W2Si2SeS7 (Pc) | HSE06+D3 | net magnetic moment 0.00 μB/atom
ScNiGe (scandium nickel germanide) (No. 62) | r2SCAN | formation energy -0.85 eV/atom
Ca₇Mn₈Si₁₇O₄₈ (No. 1), (110) facet | r²SCAN+U | surface energy 0.80 J/m2
BeCO₃ (No. 176), (0001) facet | r²SCAN+rVV10 | ionization energy 7.12 eV